Computed values

| formula | case | method | remark | result |
|---|---|---|---|---|
| OH-terminated amorphous HfO2 (6.7 OH nm⁻²) | reaction O-H* + ZrCl4 → O-ZrCl3* + HCl at a full inhibitor layer of aniline (bound by aniline + OH* → C6H6N* + H2O; 4.2 per nm²), less one molecule per cell,, 1.19 nm² cell | r2SCAN+rVV10 | one patch of a glass that a learned potential made | reacting H-Cl distance at the transition state 1.34 Å; smaller reactive Zr-O separation at the transition state 2.00 Å; longer reacting Zr–O bond distance at the saddle point 2.10 Å; reacting O-H distance at the transition state 1.80 Å; reacting Zr-Cl distance at the transition state 2.74 Å |
| OH-terminated amorphous SiO2 (4.1 OH nm⁻²) | reaction O-H* + MoCl5 → O-MoCl4* + HCl at a full inhibitor layer of benzoic acid (bound by PhCOOH + OH* → C7H5O2* + H2O; 3.4 per nm²), 1.45 nm² cell | r2SCAN+rVV10 | one patch of a glass that a learned potential made; the slab has a lower form | reacting H-Cl distance at the transition state 1.63 Å; reacting Mo-O distance at the transition state 2.22 Å; reacting O-H distance at the transition state 1.11 Å; reacting Mo-Cl distance at the transition state 3.26 Å |
| OH-terminated amorphous Al2O3 (7.2 OH nm⁻²) | reaction O-H* + MoO2Cl2 → O-MoO2Cl* + HCl at a full inhibitor layer of trimethoxy(phenyl)silane (bound by SiPh(OMe)3 + H* → SiC8H11O2* + CH4O; 1.8 per nm²), less one molecule per cell,, 1.11 nm² cell | r2SCAN+rVV10 | one patch of a glass that a learned potential made; the slab has a lower form | reacting H-Cl distance at the transition state 1.52 Å; reacting Mo-O distance at the transition state 1.93 Å; reacting O-H distance at the transition state 1.24 Å; reacting Mo-Cl distance at the transition state 3.01 Å |
| amorphous WO3 with 4.1 OH per nm² (a model of tungsten's native oxide) | reaction O-H* + HfCl4 → O-HfCl3* + HCl at a full inhibitor layer of butylphosphonic acid (bound by BuPO3H2 + OH* → PC4H10O3* + H2O; 1.4 per nm²), 1.46 nm² cell | r2SCAN+rVV10 | one patch of a glass that a learned potential made | reacting H-Cl distance at the transition state 1.46 Å; reacting Hf-O distance at the transition state 2.02 Å; reacting O-H distance at the transition state 1.32 Å; reacting Hf-Cl distance at the transition state 2.81 Å |